Calculated properties

Within PBEsol on rescaled r2SCAN cells, amorphous W64B20N16 (without spin) (remark: not checked against measurements; a learned potential made the glass) is found to have a density of 16.25 g/cm3.
A Ga atom (neighbours O at 1.81, 1.88, 1.88 and 1.88 Å; nearest metal Ga at 2.92 Å) in amorphous mixed oxide of indium, gallium and zinc in the atomic proportions 3:2:1 (defect-free, quenched sample 2) was studied in HSE06 ΔSCF on r2SCAN geometries (remark: not checked against measurements; a learned potential made the glass), where its ΔBE(Ga 2p) relative to the Ga mean in the defect-free film equals -0.05 eV.
Within transition-state theory on ωB97M-V//r2SCAN+rVV10, the reaction Si-H* + Ru(EtCp)2 → Si-Ru(EtCp)* + EtCpH (Ru(EtCp)2 = bis(ethylcyclopentadienyl)ruthenium) at a full inhibitor layer of (dimethylamino)trimethylsilane (bound by SiMe3(NMe2) + H* → SiC3H9* + C2H7N; 3.4 per nm²) on Si(100)-(2×1):OH,H (one pair per dimer, OH confined to one side of the dimer row) (1.18 nm² cell, gas at 10 Pa) (remark: not checked against measurements; crowded by its periodic images; from a constrained structure, not a true saddle; with estimated vibrations) is found to have a log10 of the first-order rate constant for reaction of the adsorbed species, in s⁻¹, at 250 °C of -64.7.
Within r2SCAN+rVV10, a free-standing (100) film of 6 cation layers cut from antipolar orthorhombic (Pbca) HfO2 (indexed on a 10.0 × 5.2 × 5.0 Å cell, with 1 H2O taken up on each face per 26 Å² cell) (remark: not checked against measurements) is found to have an average metal–oxygen bond distance for surface O bonded to 2 cations of 1.97 Å, a mean net Bader charge of surface O coordinated to 2 metal atoms of -1.23 e, an average metal–oxygen bond distance for surface O bonded to 4 cations of 2.19 Å, a mean net Bader charge of surface O coordinated to 4 metal atoms of -1.36 e, an average M–OH bond length for surface OH coordinated to 1 cation of 2.03 Å and a net Bader charge averaged over surface OH units each bonded to 1 metal ion of -0.66 e.
Within rev-vdW-DF2, the solid compound Ga(CH$_{5}$N)H$_{3}$ (CH$_{5}$N denotes the species with SMILES CN) (molecular crystal, space group C2/c, 4 formula units per primitive cell) (remark: this method missed its lab check on differences between like compounds; this functional's sublimation energies depend on the pseudopotentials) is found to have a static-lattice sublimation energy of 79.3 kJ mol⁻¹, a heat of sublimation at 298 K of 74.1 kJ mol⁻¹, a rigid-molecule static sublimation energy (in-crystal molecular geometry) of 88.4 kJ mol⁻¹ and an energy change on relaxing an isolated molecule from its crystal geometry of -9.1 kJ mol⁻¹.
A Zn atom (bonded to 3 O; 3.50 Å from the defect) at an O vacancy (charge 0; the missing O was bonded to 1 In and 2 Ga; nearest metals Ga at 1.5 Å, In at 1.9 Å, Ga at 2.7 Å, Zn at 3.2 Å and Zn at 3.3 Å) in low-density a-InGaZnO$_{4}$ model with ρ = 4.75 g·cm⁻³ was studied in r2SCAN (remark: not checked against measurements; a learned potential made the glass; with the core hole its sign may differ), where its initial-state Zn 1s binding energy relative to the average for zinc in the defect-free film equals 0.65 eV and its Zn 1s BE shift (initial state only, same atom, defective minus pristine) equals -0.10 eV.
A nickel-for-gallium substitution in monoclinic GaAl$_{7}$N$_{8}$ in Cm, No. 8 (an ordered alloy) was studied in HSE06, where its distance between Ni and its nearest neighbor N in the +1 charge state equals 1.89 Å, its displacement of Ni from the lattice site in charge state +1 equals 0.03 Å, its distance between Ni and its nearest neighbor N in the 0 charge state equals 1.93 Å, its displacement of Ni from the lattice site in charge state 0 equals 0.01 Å, its distance between Ni and its nearest neighbor N in the -1 charge state equals 2.01 Å and its displacement of Ni from the lattice site in charge state -1 equals 0.04 Å.
Within PBEsol, w-ZnO with 4.17% La and 2.08% compensating vacancies on the cation sublattice (stress-free, one quasi-random Zn45La2O48 cell, single domain) (remark: not checked against measurements) is found to have a piezoelectric stress coefficient e$_{33}$ of 1.33 C m⁻², a piezoelectric stress coefficient e$_{31}$ of -0.53 C m⁻², a piezoelectric stress coefficient e$_{15}$ of -0.43 C m⁻² and an effective piezoelectric stress coefficient e$_{31}$,f of a clamped film of -1.18 C m⁻².
gaseous HfF2(OH)2 (name: difluorodihydroxohafnium) was studied in r2SCAN-D4//ωB97X-D3(BJ) (remark: not checked against measurements; the ion is at best metastable; a dipole-bound anion wouldn't show in this basis), where its EA_ad equals -0.19 eV.
Within r2SCAN, Ta migration by the vacancy mechanism in Ta in Im-3m (path: a nearest-neighbour hop) (remark: the same calculation in PBEsol missed its lab check) is found to have a lowest principal value of the elastic dipole difference, saddle point minus orientation-averaged ground state (positive = expansive) of -3.3 eV, a middle eigenvalue of ΔP = P$_{saddle}$ − ⟨P$_{ground}$ state⟩, with ⟨ ⟩ the average over orientations (positive for lattice expansion) of 2.1 eV and a highest principal value of the activation elastic dipole tensor (saddle point minus orientation-averaged ground state, positive for expansion) of 2.1 eV.
A monovacancy in diamond-cubic Ge (at the measured lattice, charge -1, spin 1/2, about Cs symmetry, nucleus: Ge with 4 Ge at 2.45 to 2.47 Å, 4.21 Å from the atom with the most spin) was studied in r2SCAN on HSE06 geometries (remark: probably depends on the cell's size; sensitive to the k-mesh), where its net spin within the atom's Voronoi cell equals 0.034 electrons.
Within LAK on r2SCAN geometries, an O atom (bonded to 1 Ga and 3 Zn; 2.83 Å from the defect) at an O vacancy (charge 0; the missing O was bonded to 1 Ga and 2 Zn; nearest metals Ga at 1.6 Å, Zn at 1.6 Å, Zn at 1.7 Å, Zn at 3.2 Å and Ga at 3.3 Å) in a-GaZnO (Ga:Zn = 1:5) (remark: such values missed their lab check; a learned potential made the glass) is found to have a ¹⁷O quadrupolar coupling constant C_Q of -1.53 MHz.
an adlayer of cod on Si-terminated PtSi(011) (axes b < a < c) (1.58 nm² cell, cod: 1,5-cyclooctadiene) was studied in rev-vdW-DF2 (remark: the surface itself rearranges; a forced packing, past saturation), where its eΦ at an adsorbate coverage of 4.4 per nm² equals 3.72 eV and its average Bader charge per adsorbate at a coverage of 4.4 nm⁻² equals -0.69 e.
gaseous SnO(OH)2 (name: dihydroxooxotin) was studied in B2GP-PLYP-D3(BJ)//ωB97X-D3(BJ) (remark: not checked against measurements), where its VIE equals 10.24 eV, its adiabatic ionization potential equals 9.80 eV, its VEA equals 1.00 eV, its EA_ad equals 1.97 eV and its anion VDE equals 3.43 eV.
gaseous Ru(CO)2(PMe3) (name: dicarbonyl(trimethylphosphine)ruthenium) was studied in binary-encounter-Bethe (BEB) theory on Hartree-Fock orbitals with an ωB97M-V threshold (remark: not checked against measurements; Hartree-Fock's electronic state may differ from DFT's), where its ionization rate constant K$_{iz}$ for Maxwellian electrons at T$_{e}$ = 2 eV equals 1.6e-15 m³/s, its ionization rate constant K$_{iz}$ for Maxwellian electrons at T$_{e}$ = 3 eV equals 8e-15 m³/s, its ionization rate constant K$_{iz}$ for Maxwellian electrons at T$_{e}$ = 5 eV equals 3.8e-14 m³/s and its ionization rate constant K$_{iz}$ for Maxwellian electrons at T$_{e}$ = 10 eV equals 1.7e-13 m³/s.
Within scalar-relativistic MP2, an isolated neutral F–F atom pair (lowest electronic state found, head-on collision, by centre-of-mass energy) (remark: not checked against measurements) is found to have a minimum internuclear distance at a collision energy of 3000 eV of 0.1561 Å.